First-principles data

SrZn2N2 (P2/m), -0.8% uniaxial strain along [100] by DFT (PBEsol) -> density of states N(E) averaged over approximately EF ± 0.2 eV 0.209 states/eV per atom, energy relative to the unstrained structure 0.317 meV/atom, stress along the uniaxial loading direction (positive for tension) -0.763 GPa